Simulation summary

r2SCAN+D3(BJ) run on Pt2S3Te (P3m1) finished: lattice constant a = 3.669 Å, lattice constant c = 10.30 Å, density = 8.489 g/cm³, mean distance to the nearest neighbour = 2.458 Å, shortest distance from Te to its first shell of neighbours = 2.600 Å, longest distance from Te to its first shell of neighbours = 2.600 Å